Calculated properties

vitreous TiO₂, reaction Ti-O + H2 → Ti-H + H-O of one molecule with one Ti-O bond, at one 1.87 Å bond picked for a low transition state, with the attacked Ti bonded to 5 O, and the leaving O to 3 Ti at angles of 101° and 124° to the bond, with the molecule beside it, before it reacts by r2SCAN+rVV10 (remark: a learned potential made the glass; other bonds change too) → Bader effective charge of the Ti being attacked 2.27 e, QTAIM charge of the leaving O atom -1.17 e, atoms-in-molecules (AIM) net charge of the molecule's attacking hydrogen -0.01 e, Bader effective charge of the H atom that undergoes transfer 0.01 e